Within DFT (r2SCAN), fcc Al Σ3(112)[11̄0] symmetrical tilt grain boundary with F solute (optimal segregation site, A = 0.78 nm² per solute atom) is found to have a shortest F–Al interatomic distance involving the solute of 1.85 Å, a F solute charge from Bader analysis of -1.02 e and a Voronoi polyhedral volume of the F solute atom of 16.4 Å3.

interstitial F at the (101)[010] symmetric tilt grain boundary in θ-CuAl2 (most stable site, one solute atom per 0.92 nm²) was studied in DFT (r2SCAN) (remark: a lower structure of the clean boundary exists), where its shortest F–Al interatomic distance involving the solute equals 1.80 Å and its Voronoi polyhedral volume of the F solute atom equals 14.5 Å3.